Simulation summary

1. Pt7Ni4 (P-1), +2% biaxial strain in the (010) plane: GGA-PBEsol largest Pt–ligand distance in the first coordination shell 2.787 Å, perpendicular strain ε⊥ along the (010) normal -1.927 %
2. orthorhombic NpPt (Cmcm), (001) biaxial strain, ε = +2%: GGA-PBEsol largest Pt–ligand distance in the first coordination shell 3.138 Å, perpendicular strain ε⊥ along the (001) normal -2.976 %
3. monoclinic SnPtS2Te2 (P2/m), (001) biaxial strain, ε = +1.2%: rev-vdW-DF2 largest Pt–ligand distance in the first coordination shell 2.718 Å, perpendicular strain ε⊥ along the (001) normal -0.755 %
4. orthorhombic PtCuAl (Imma), at a pressure of 2.5 GPa: r²SCAN largest Pt–ligand distance in the first coordination shell 3.047 Å, change in cell volume -1.346 %
5. orthorhombic Ir7Pt (Fmm2), [001] axis strained uniaxially by +3%: r²SCAN largest Pt–ligand distance in the first coordination shell 2.806 Å, average Poisson strain -0.822 %
6. orthorhombic PtCo4Ni3 (Pmm2): GGA-PBEsol largest Pt–ligand distance in the first coordination shell 2.594 Å
7. monoclinic Pt3Ni5Ge3Si5 (Cm), at a pressure of 9 GPa: r²SCAN largest Pt–ligand distance in the first coordination shell 2.809 Å, change in cell volume -4.596 %
8. orthorhombic Hf2Pt3Cu3 (Pmmm), at a pressure of 4.5 GPa: r²SCAN largest Pt–ligand distance in the first coordination shell 2.799 Å, change in cell volume -2.189 %
9. monoclinic PtTaF6 (C2/m), (100) biaxial strain, ε = -3.6%: r2SCAN+rVV10 largest Pt–ligand distance in the first coordination shell 2.153 Å
10. orthorhombic PtPdHgIn (Pmmm), at a pressure of 12 GPa: r²SCAN largest Pt–ligand distance in the first coordination shell 2.969 Å, change in cell volume -6.538 %
11. PtZrSe3Te (Pm), -1.5% uniaxial strain along [001]: r2SCAN+rVV10 largest Pt–ligand distance in the first coordination shell 2.695 Å, average Poisson strain 0.420 %
12. orthorhombic PtPdSi (Amm2), [100] axis strained uniaxially by -1.5%: r²SCAN largest Pt–ligand distance in the first coordination shell 2.910 Å, average Poisson strain 0.592 %